Calculated properties

Sr2Np2O7 (P2_1/m) / r²SCAN / energy above the convex hull 0.0 meV atom⁻¹ / crystal binding energy relative to isolated atoms 6.34 eV/atom / ρ 7.42 g/cm3 / E_form (SOC) -3.441 eV/atom